DFT results

Within transition-state theory on HSE06-D3(BJ)//r²SCAN+rVV10, the reaction [C2H3O2]* + RuCpEt(CO)2 → [C2H3O2]Ru(C5H5)Et(CO)* + CO (RuCpEt(CO)2 = dicarbonyl(cyclopentadienyl)(ethyl)ruthenium) at a full inhibitor layer of acetic acid (bound by AcOH + NH2* → C2H3O2* + NH3; 4.3 per nm²), less one molecule per cell, on amorphous Si3N4 with 4.3 NH2 and 4.3 NH per nm² (1.16 nm² cell, gas at 10 Pa) (remark: not checked against measurements; an unconfirmed saddle; its edge-sharing tetrahedra may be unusually reactive; one patch of a glass that a learned potential made; the slab has a lower form; with estimated vibrations) is found to have a log10 of the site-normalized net reaction rate in s⁻¹ at 150 °C, with competing channels neglected of -26.3, a log10 of the site-normalized net reaction rate in s⁻¹ at 250 °C, with competing channels neglected of -21.8 and a log10 of the site-normalized net reaction rate in s⁻¹ at 350 °C, with competing channels neglected of -18.8. Within transition-state theory on HSE06-D3(BJ)//r²SCAN+rVV10, the reaction O-H* + Hf(MeCp)2Me(OMe) → O-Hf(MeCp)2Me* + MeOH (Hf(MeCp)2Me(OMe) = methoxo(methyl)bis(methylcyclopentadienyl)hafnium) at a full inhibitor layer of butylphosphonic acid (bound by BuPO3H2 + OH* → PC4H10O3* + H2O; 3.3 per nm²), less one molecule per cell, on amorphous HfO2 with 6.7 OH per nm² (1.19 nm² cell, gas at 10 Pa) (remark: not checked against measurements; a product has no bond to the surface, and might desorb; from a constrained structure, not a true saddle; one patch of a glass that a learned potential made; with estimated vibrations) is found to have a log10 of the site-normalized net reaction rate in s⁻¹ at 150 °C, with competing channels neglected of -1.9, a log10 of the site-normalized net reaction rate in s⁻¹ at 250 °C, with competing channels neglected of -1.8 and a log10 of the site-normalized net reaction rate in s⁻¹ at 350 °C, with competing channels neglected of -2.2. The reaction O-H* + Hf(NMe2)4 → O-Hf(NMe2)3* + HNMe2 (Hf(NMe2)4 = tetrakis(dimethylamido)hafnium) at a full inhibitor layer of tris(dimethylamino)(methyl)silane (bound by SiMe(NMe2)3 + H* → SiC5H15N2* + C2H7N; 1.4 per nm²) on a-SiO2 with a surface OH coverage of 4.1 per nm² (1.45 nm² supercell, gas pressure 10 Pa) was studied in transition-state theory on optB88-vdW//r²SCAN+rVV10 (remark: not checked against measurements; one patch of a glass that a learned potential made; the slab has a lower form; with estimated vibrations), where its log10 of the site-normalized net reaction rate in s⁻¹ at 150 °C, with competing channels neglected equals 0.5, its log10 of the site-normalized net reaction rate in s⁻¹ at 250 °C, with competing channels neglected equals -0.7 and its log10 of the site-normalized net reaction rate in s⁻¹ at 350 °C, with competing channels neglected equals -1.5. Within transition-state theory on rev-vdW-DF2//r²SCAN+rVV10, the reaction AlMe2(OiPr) → AlC4H10O* + CH3* (AlMe2(OiPr) = isopropoxodimethylaluminium) at a full inhibitor layer of acetic acid (bound by AcOH → C2H3O2* + ½ H2; 7.4 per nm²) on bare W(110) (1.48 nm² cell, gas at 10 Pa) (remark: not checked against measurements; from a constrained structure, not a true saddle; the final products' energy is unknown; with estimated vibrations) is found to have a log10 of the site-normalized net reaction rate in s⁻¹ at 150 °C, with competing channels neglected of -78.3, a log10 of the site-normalized net reaction rate in s⁻¹ at 250 °C, with competing channels neglected of -63.8 and a log10 of the site-normalized net reaction rate in s⁻¹ at 350 °C, with competing channels neglected of -54.0.